{"formula": "ZrCrN", "sg": "P4/nmm", "xc": "PBEsol", "volume [Å³ per atom]": 11.9}
{"formula": "Ti4IrAg", "sg": "P4/mmm", "case": "at 2 GPa", "xc": "r2SCAN", "volume [Å³ per atom]": 16.1}
{"formula": "bismuthinite (bismuth(III) sulfide)", "sg": "Pnma", "case": "applied [010]–[100] shear of +2.4%", "xc": "rVV10", "remark": "without LO-TO splitting", "top optical phonon [cm⁻¹]": 279}
{"formula": "CsKAuBi", "sg": "Ama2", "xc": "HSE06", "theoretical band gap [eV]": 1.32}